First-principles data

the reaction Ta(CH3)3Cl2* → Ta(CH3)3Cl* + Cl* on Si-terminated TaSi2(10-12) precovered with 11.8 Si per nm², 1.53 nm² cell / harmonic transition-state theory on rev-vdW-DF2 (remark: this method missed its lab check on clean surfaces' barriers; no saddle, as the path falls straight to the products; may be too fast, as any rise to the separated fragments isn't counted) / log10 of the forward rate coefficient in s⁻¹ at 200 °C 13.0 / log10 of the forward rate coefficient in s⁻¹ at 300 °C 13.1 / log10 of the forward rate coefficient in s⁻¹ at 400 °C 13.1 / log10 of the reactive uptake coefficient per gas-surface collision at T = 300 °C 0.0
reaction HCOOH* → HCO* + OH* on Rh(111) precovered with 1.3 hfac per nm², 1.57 nm² cell, hfac: hexafluoroacetylacetonate / harmonic transition-state theory on rev-vdW-DF2 (remark: this method missed its lab check on clean surfaces' barriers; the barrier may be too high, as the path starts above the reactants' lowest state) / log10 of the forward rate coefficient in s⁻¹ at 200 °C 6.7 / log10 of the forward rate coefficient in s⁻¹ at 300 °C 7.7 / log10 of the forward rate coefficient in s⁻¹ at 400 °C 8.4 / base-10 logarithm of the per-site reverse rate constant in s⁻¹ at 300 °C and unit coverages 6.8
reaction cyclo[C(CHCH3)CHCHCHCH]* → cyclo[C(CHCH2)CHCHCHCH]* + H* on Al-terminated Ni2Al3(10-11) / harmonic transition-state theory on r²SCAN+rVV10//rev-vdW-DF2 (remark: the same calculation in rev-vdW-DF2 missed its lab check on barriers) / log10 of the forward rate coefficient in s⁻¹ at 200 °C -0.6 / log10 of the forward rate coefficient in s⁻¹ at 300 °C 1.8 / log10 of the forward rate coefficient in s⁻¹ at 400 °C 3.5 / base-10 logarithm of the per-site reverse rate constant in s⁻¹ at 300 °C and unit coverages 0.1 / log10 of the reactive uptake coefficient per gas-surface collision at T = 300 °C 0.0
HCN* dissociation to CH* + N* on the RuAl(110) surface exposing both Al and Ru / harmonic transition-state theory on rev-vdW-DF2 (remark: this method missed its lab check on barriers) / log10 of the forward rate coefficient in s⁻¹ at 200 °C -1.6 / log10 of the forward rate coefficient in s⁻¹ at 300 °C 1.0 / log10 of the forward rate coefficient in s⁻¹ at 400 °C 2.8 / base-10 logarithm of the per-site reverse rate constant in s⁻¹ at 300 °C and unit coverages -3.1 / log10 of the reactive uptake coefficient per gas-surface collision at T = 300 °C 0.0
surface reaction CCHCHCCCHCHC_ads → CHCHCCCHCHC_ads + C_ads over Ir(100) / harmonic transition-state theory on rev-vdW-DF2 (remark: this method missed its lab check on barriers) / log10 of the forward rate coefficient in s⁻¹ at 200 °C -1.2 / log10 of the forward rate coefficient in s⁻¹ at 300 °C 1.4 / log10 of the forward rate coefficient in s⁻¹ at 400 °C 3.2 / base-10 logarithm of the per-site reverse rate constant in s⁻¹ at 300 °C and unit coverages -3.4
the reaction CoCl2* + Al* → AlCl* + CoCl* on Al/Co-terminated CoAl(110) precovered with 14.3 Al per nm², 0.91 nm² cell / harmonic transition-state theory on rev-vdW-DF2 (remark: this method missed its lab check on clean surfaces' barriers; an adsorbed state may be short-lived; it may split as it lands; the barrier may be too low, as DFT didn't follow the whole path; DFT didn't follow the whole path; may be too fast, as any rise to the separated fragments isn't counted) / log10 of the forward rate constant in site⁻¹ s⁻¹ at 200 °C and unit coverages 12.2 / log10 of the forward rate constant in site⁻¹ s⁻¹ at 300 °C and unit coverages 12.4 / log10 of the forward rate constant in site⁻¹ s⁻¹ at 400 °C and unit coverages 12.4
reaction Hf(HN(CH3)2)(N(CH3)2)3(NH2)* → Hf(N(CH3)2)3(NH2)* + HN(CH3)2* on Hf/N-terminated HfN(100) / harmonic transition-state theory on RPBE//rev-vdW-DF2 / log10 of the forward rate coefficient in s⁻¹ at 200 °C 10.0 / log10 of the forward rate coefficient in s⁻¹ at 300 °C 10.5 / log10 of the forward rate coefficient in s⁻¹ at 400 °C 10.9 / base-10 logarithm of the per-site reverse rate constant in s⁻¹ at 300 °C and unit coverages -0.4
reaction MoCp2Cl2* → MoCp2Cl* + Cl* on Mo(110) precovered with 14.3 Zn per nm², 1.75 nm² cell / harmonic transition-state theory on optB88-vdW//rev-vdW-DF2 (remark: the same calculation in rev-vdW-DF2 missed its lab check on clean surfaces' barriers; may be too fast, as any rise to the separated fragments isn't counted) / log10 of the forward rate coefficient in s⁻¹ at 200 °C 12.0 / log10 of the forward rate coefficient in s⁻¹ at 300 °C 12.2 / log10 of the forward rate coefficient in s⁻¹ at 400 °C 12.3 / log10 of the reactive uptake coefficient per gas-surface collision at T = 300 °C 0.0
adsorbed AlI3 → adsorbed AlI2 + adsorbed I on Al/Ni-terminated NiAl(110) bearing 3.0 Me-amd ligands per nm², 1.64 nm² cell, Me-amd: N,N'-dimethylacetamidinate / harmonic transition-state theory on r²SCAN+rVV10//rev-vdW-DF2 (remark: the same calculation in rev-vdW-DF2 missed its lab check on clean surfaces' barriers; a pose with a barely broken bond is lower; an adsorbed state may be short-lived; it may split as it lands; no saddle, as the path falls straight to the products; may be too fast, as any rise to the separated fragments isn't counted) / log10 of the forward rate coefficient in s⁻¹ at 200 °C 13.0 / log10 of the forward rate coefficient in s⁻¹ at 300 °C 13.0 / log10 of the forward rate coefficient in s⁻¹ at 400 °C 12.7
reaction SiCl4* → SiCl3* + Cl* on Si-terminated tetragonal MoSi2(112) precovered with 3.6 (Cp) per nm², 1.65 nm² cell / harmonic transition-state theory on RPBE//rev-vdW-DF2 (remark: the barrier may be too high, as the path starts above the reactants' lowest state; the layer rearranges into a higher form than its reference, and a lower one may exist; the search may have missed a lower arrangement of the layer; the saddle is mainly another motion than the bond's breaking; may be too fast, as any rise to the separated fragments isn't counted; the reactant is unbound in this method, so this means little) / log10 of the forward rate coefficient in s⁻¹ at 200 °C -33.9 / log10 of the forward rate coefficient in s⁻¹ at 300 °C -25.9 / log10 of the forward rate coefficient in s⁻¹ at 400 °C -20.3
the reaction Pt(CH2)(CH3)(CO)2* → Pt(CH3)(CO)2* + CH2* on Pt(111) / harmonic transition-state theory on r²SCAN+rVV10//rev-vdW-DF2 (remark: the same calculation in rev-vdW-DF2 missed its lab check on barriers; a bond is so stretched that an adsorbate may be little more than its pieces; a ligand is bound by another atom than usual; the barrier may be far too high, as the path may not begin at the reactant's lowest pose) / log10 of the forward rate coefficient in s⁻¹ at 200 °C 5.2 / log10 of the forward rate coefficient in s⁻¹ at 300 °C 6.7 / log10 of the forward rate coefficient in s⁻¹ at 400 °C 7.7
the reaction CH3CH2I* → CH3CHI* + H* on Ru(0001) precovered with 4.9 C2H5 per nm², 1.02 nm² cell / harmonic transition-state theory on r²SCAN+rVV10//rev-vdW-DF2 (remark: the same calculation in rev-vdW-DF2 missed its lab check on clean surfaces' barriers; the layer has a lower arrangement that the search missed; the barrier may be too high, as the path starts above the reactants' lowest state; the layer rearranges into a higher form than its reference, and a lower one may exist; the search may have missed a lower arrangement of the layer; may be too fast, as any rise to the separated fragments isn't counted; a reactant or product has no intact minimum) / log10 of the forward rate coefficient in s⁻¹ at 200 °C -2.1 / log10 of the forward rate coefficient in s⁻¹ at 300 °C 0.4 / log10 of the forward rate coefficient in s⁻¹ at 400 °C 2.2 / log10(s_r) at 300 °C, with s_r the reactive sticking coefficient without blocking by the layer -7.3